Calculated properties

[PBEsol] Hf4Ti [R-3m], on the lattice of TiTa4: near-Fermi-level density of states (DOS, window half-width ≈ 0.2 eV) = 1.500 states/eV per atom, directionally averaged bare plasma frequency = 6.174 eV, bare in-plane plasma frequency ωp,ab = 6.247 eV, ħω_p,c = 6.026 eV, mean ρ0 × λ over crystal directions = 5.641 10⁻¹⁶ Ω m², ab-plane ρ × λ = 5.472 10⁻¹⁶ Ω m²
[r2SCAN+rVV10] Fe2MoNSc [P4/mmm], on the lattice of MoFe2GaN: near-Fermi-level density of states (DOS, window half-width ≈ 0.2 eV) = 0.506 states/eV per atom, spin polarisation in the vicinity of the Fermi level = -73.64 %, largest on-site spin moment = 2.234 μ_B
[MS2] NiRu2 [P-3m1], +0.8% biaxial strain in the (0001) plane: near-Fermi-level density of states (DOS, window half-width ≈ 0.2 eV) = 1.383 states/eV per atom, ⟨vF⟩ = 3.655 10⁵ m/s, E(ε) − E(0) = 3.187 meV/atom, half-trace of the in-plane stress tensor (compression negative) = 5.116 GPa
[PBEsol] AgK2Sb [Cmcm]: calculated Eg = 1.11 eV
[Stillinger-Weber (force field)] Cd3Hg2Se5 [I-4m2], +1% uniaxial strain along [100]: mean atomic volume = 28.0 Å³/atom
[PET-OMat-S (machine-learned potential)] La5Si [Cmmm]: bulk modulus B0 = 36 GPa
[r2SCAN] GaHf2 [I4/mmm]: ab-plane ρ × λ = 12.95 10⁻¹⁶ Ω m², c-axis resistivity–mean free path product = 47.01 10⁻¹⁶ Ω m²
[r2SCAN] Cl6K2LaRb [R3]: low-frequency dielectric constant = 5.1
[rVV10] SeTa2Te3 [P-3m1]: second-order elastic constant C33 = 42.62 GPa, second-order elastic constant C44 = 12.78 GPa, max. Γ phonon freq. (computed cell) = 215.6 cm⁻¹, formation energy referenced to the P-3m1 phases of TaSe2 and TaTe2 = 6.708 meV/atom, ν (Hill average) = 0.243
[rMS-RPBEl] CdSe2TeZn2 [P3m1] (remark: doubtful: the gap is so narrow that the bands may be crossed or inverted): calculated Eg = 0.12 eV
[rVV10] AgCuO10Se4 [P-1] (remark: doubtful: the cells may be in different spin or electronic states, so their differences needn't come from the stated change): max. Γ phonon freq. (computed cell) = 757.9 cm⁻¹
[LDA] Pd5ZnAs [P4/mmm]: ΔHf = -0.38 eV atom⁻¹
[optB88-vdW] Pb3Te5Zn2 [R3m]: electron effective mass = 0.16 m_0
[HSE06] SrCa3Ge4 [Cm], +1% uniaxial strain along [100]: mean atomic volume = 26.0 Å³/atom
[SevenNet-l3i5 (machine-learned potential)] CaPbZn [P63mc], at 0.5 GPa: lowest zone-center optical phonon frequency (negative if imaginary) = 58.91 cm⁻¹
[r2SCAN] Ba2S3Se5Sr2Ti2 [P1]: electron effective mass = 1.48 m_0
[HISS] Al5BiP3Sb [R3m]: calculated Eg = 0.43 eV
[HSE06] Cr2CSn [P63/mmc] (remark: doubtful): mean atomic volume = 14.3 Å³/atom
[optB88-vdW] Ag3VSe4 [P-43m]: ΔHf = -0.26 eV atom⁻¹
[PET-MAD-S 1.6 (machine-learned potential)] GaLa2Zn [Pmm2]: mean atomic volume = 25.2 Å³/atom
[r2SCAN] Pt2ScZn [I4/mmm]: phonon-limited in-plane resistivity ρab at room temperature = 18.88 μΩ·cm, phonon-limited electrical resistivity ρc at room temperature = 3.515 μΩ·cm, electron-phonon mass enhancement parameter λ = 0.195, average distance an electron travels between collisions at room temperature = 17.75 nm
[HSE06] Ag2BaMg [R-3m]: lowest zone-center optical phonon frequency (negative if imaginary) = 60.88 cm⁻¹
[r2SCAN] MgHg2TeSSe [P21]: polycrystalline shear wave velocity = 1.525 km/s, Debye temperature from elastic constants = 166.3 K
[HSE06] Cd5S4Se [Cm], +3% uniaxial strain along [010]: calculated direct band gap = 1.867 eV, E(ε) − E(0) = 3.681 meV/atom, uniaxial tensile stress (negative in compression) = 1.508 GPa
[r2SCAN+rVV10] SrCdIn2Sn [I4mm]: near-Fermi-level density of states (DOS, window half-width ≈ 0.2 eV) = 0.277 states/eV per atom
[r2SCAN+rVV10] NiV [P21/m]: ΔHf = -0.16 eV atom⁻¹
[HSE06+D3] HfS6Zr2 [R-3]: calculated direct band gap = 2.323 eV
[LDA] AuCoSn4 [P4/mmm]: near-Fermi-level density of states (DOS, window half-width ≈ 0.2 eV) = 0.441 states/eV per atom
[HISS] C3GeSi3Sn [Amm2]: near-Fermi-level density of states (DOS, window half-width ≈ 0.2 eV) = 0.027 states/eV per atom, VRH shear modulus G = 120.4 GPa, polycrystalline Young's modulus (Hill) = 289.3 GPa, ν (Hill average) = 0.201, HV (empirical estimate) = 18.18 GPa, aggregate compressional wave velocity VP = 8.269 km/s
[HSE06] Au2SiTe4Zn [I-42m] (remark: doubtful: the gap is so narrow that the bands may be inverted): electron effective mass = 0.04 m_0
[HSE06] Na2YKI5Br [P1], on the lattice of Na2YAgI5Br (remark: without LO-TO splitting): top zone-centre optical mode = 187 cm⁻¹
[MACE-MPA-0 (machine-learned potential)] AsCa4CsP2 [P4/mmm]: mean atomic volume = 34.1 Å³/atom